## F/Si(100) at a coverage of 13.5 atoms/nm² (starting from the clean p(2×2) buckled-dimer surface), one impact of a neutral 25 eV Kr atom, incident along the surface normal, aim point 0.1 Å from the topmost Si, trajectory 1.30 Å from one F (0.8 Å above the top) and 1.50 Å from another F (0.6 Å above the top), T = 0 K
r2SCAN molecular dynamics results
remark: one trajectory, not a mean
closest approach of the projectile to any F atom: 2.00 Å
closest approach of the projectile to any Si atom: 1.75 Å
greatest recoil energy of any of the slab's Si atoms: 7.07 eV
greatest recoil energy of any of the slab's F atoms: 3.29 eV